r2SCAN molecular dynamics run on Cl-covered Si(111) with one Cl adsorbed on each first-layer Si atom, one impact of a neutral 25 eV Ar atom, incident along the normal, on a line that passes 1.72 Å from Cl 2.1 Å above the top and 1.72 Å from Si at the top, slab at 0 K, depths below the host's highest atom, negative above it (remark: one trajectory, not a mean) finished: distance from the projectile to its nearest atom (at 210.6 fs) = 3.94 Å